Simulation summary

added oxygen atom in amorphous Cu50Zr50, averaged over the simulated samples by DFT-r2SCAN (remark: not checked against measurements; a learned potential made the glass) => zero-point correction to the activation energy of permeation (from triplet O2 gas) 0.01 eV